Computed values

SiS2 (P42/nmc), wavelength: 248, thickness: 2000, diameter: 50, bias: 3, gap: HSE06, bands: semilocal; a photodiode's simulation (drift-diffusion, with HSE06's gap and AMSET on r²SCAN's bands); photodetector bandwidth: 5.58 GHz; QE (λ = 248 nm): 96 %; bandwidth × quantum efficiency: 5.38 GHz; saturation photocurrent per unit area: 477.7 A/cm²